formula; experiment; method; remark; result
NiSi2(110) contact to RbI(100); -; r²SCAN+rVV10 with HSE06 band edges; this method failed a lab check: a barrier's change between two metals on one substrate; "Schottky barrier to the conduction band 2.36 eV; Schottky barrier to the valence band 2.24 eV"
Fm-3m Pt(111) on P-3m1 CaMg2Bi2(0001); -; r²SCAN+rVV10 with HSE06 band edges; this method failed a lab check: a barrier's change between two metals on one substrate; Schottky barrier to the conduction band 0.684 eV
brookite-type TiO2(110)/Ru(0001) interface; Ru on TiO2 (rutile): Schottky barrier for electrons = 0 eV (n-type, in hydrogen atmosphere); r²SCAN+rVV10 with HSE06 band edges; -; Schottky barrier to the conduction band 0.560 eV
ZrSi2(010) contact to CaZrO3(010); -; r²SCAN+rVV10 with HSE06 band edges; this method failed a lab check: a barrier's change between two metals on one substrate; "Schottky barrier to the conduction band 1.43 eV; Schottky barrier to the valence band 4.20 eV"
Cr(100) contact to Ba2In2O5(100); -; r²SCAN+rVV10 with HSE06 band edges; this method failed a lab check: a barrier's change between two metals on one substrate; "Schottky barrier to the conduction band 1.28 eV; Schottky barrier to the valence band 0.902 eV"
Pt(110) contact to InSb(110); -; r²SCAN+rVV10 with HSE06 band edges; this method failed a lab check: a barrier's change between two metals on one substrate; "Schottky barrier to the conduction band -0.152 eV; Schottky barrier to the valence band 0.240 eV"
Au(111) contact to Cu2SnS3(010); -; r²SCAN+rVV10 with HSE06 band edges; this method failed a lab check: a barrier's change between two metals on one substrate; "Schottky barrier to the conduction band 0.00473 eV; Schottky barrier to the valence band 0.598 eV"
Sr5Si3/Si(110) interface; -; r²SCAN with HSE06 band edges; -; "Schottky barrier to the conduction band 0.453 eV; Schottky barrier to the valence band 0.666 eV"